Simulation summary

Formula & Symmetry & Case & Method & Remark & Result \\
\hline
alpha-quartz germania & - & - & GLLB-SC & doubtful & harmonic average of the effective mass of holes over crystal directions 5.075 m0 \\
GaAl7P8 & R3m & - & DFT (LDA) & - & harmonic average of the effective mass of holes over crystal directions 0.422 m0 \\
B₂NP & P4̄m2 & - & DFT-PBE & - & harmonic average of the effective mass of holes over crystal directions 0.277 m0; G_H 210.6 GPa; Hill-averaged Young's modulus 479.4 GPa; stiffness matrix element C11 497.1 GPa; stiffness matrix element C12 36.30 GPa \\
Ga2AlPAs2 & P3m1 & +1.5% biaxial strain in the (11-20) plane & AM05 & - & harmonic average of the effective mass of holes over crystal directions 0.132 m0 \\
ordered In₀.₂₅Al₀.₇₅N & Cm & uniaxial strain ε = -3% along [010] & DFT (r2SCAN) & doubtful & harmonic average of the effective mass of holes over crystal directions 1.006 m0 \\
ordered Sn₀.₇₅Si₀.₂₅O₂ & Pmmm & -2% (010) biaxial strain & DFT-PBE & - & harmonic average of the effective mass of holes over crystal directions 1.768 m0; strain energy 14.55 meV/atom; average in-plane stress (tensile positive) -10.60 GPa \\
In₂GaP₂As & Imm2 & - & DFT-PBE & - & harmonic average of the effective mass of holes over crystal directions 0.078 m0 \\
MgCd₃ZnTe₅ & Cm & +1% (001) biaxial strain & DFT (r2SCAN) & - & harmonic average of the effective mass of holes over crystal directions 0.272 m0; strain energy 1.009 meV/atom; average in-plane stress (tensile positive) 0.539 GPa \\
ordered Ge₀.₇₅Si₀.₂₅O₂ & R3̄ & +1.6% strain along [11̄00], no Poisson relaxation & DFT-PBEsol & - & harmonic average of the effective mass of holes over crystal directions 0.793 m0; strain energy 3.216 meV/atom; uniaxial stress (tension positive) 7.965 GPa \\
Cd2Zn3S4Se & R3m & at 0.5 GPa & DFT-PBEsol & - & harmonic average of the effective mass of holes over crystal directions 0.300 m0 \\
HfMoO₅ & Pm & - & DFT (r2SCAN) & - & harmonic average of the effective mass of holes over crystal directions 2.018 m0 \\
Na₂YS₂F & Cmmm & - & DFT-PBEsol & doubtful & harmonic average of the effective mass of holes over crystal directions 0.980 m0 \\
Y3NbO7 & Cmmm & at 20 GPa & PW91 & - & harmonic average of the effective mass of holes over crystal directions 1.472 m0 \\
ordered MoS₁.₅Se₀.₅ & P3m1 & +1.5% (0001) biaxial strain & GFN1-xTB (tight binding) & doubtful: it relaxed to a cell whose proportions differ from the given one's by over 8% & harmonic average of the effective mass of holes over crystal directions 1.209 m0; strain energy 4.486 meV/atom; average in-plane stress (tensile positive) 2.545 GPa \\
Sr₂HgCrS₄ & P4/mmm & applied [001]–[100] shear of +4.5% & DFT-PBEsol & - & harmonic average of the effective mass of holes over crystal directions 0.158 m0; maximum spin magnetic moment on a single atom 2.801 μ_B; strain energy 0.240 meV/atom; shear stress component 0.081 GPa \\
Y₂Ga₃N₅ & I4/mmm & - & DFT-PBEsol & doubtful & harmonic average of the effective mass of holes over crystal directions 0.406 m0 \\